First-principles data

SevenNet-0 (machine-learned potential) run on orthorhombic Sn₃SiO₈ (Cmmm) finished: volume = 11.4 Å^3/atom